{"compound": "InPt(0001) surface", "space_group": "#191", "method": "learned potential, on a structure that it relaxed and DFT didn't", "E_ads(COOH) from MLIP relaxation [eV]": -0.41, "E_ads(HCOO) from MLIP relaxation [eV]": -0.91, "adsorption energy difference E_ads(COOH) − E_ads(HCOO) from MLIP relaxations [eV]": 0.50}